| formula | symmetry | method | result |
|---|---|---|---|
| B2 RuV | - | DFT (r2SCAN) | DOS within ~0.2 eV of E$_{F}$ 1.561 states/eV per atom; mean carrier speed at the Fermi energy 3.142 10⁵ m/s |
| ilmenite CoO$_{3}$V | R$\bar{3}$ | DFT (LDA) | DOS within ~0.2 eV of E$_{F}$ 0.951 states/eV per atom; spin polarization near the Fermi level -99.92 %; maximum local spin moment 2.202 Bohr magnetons |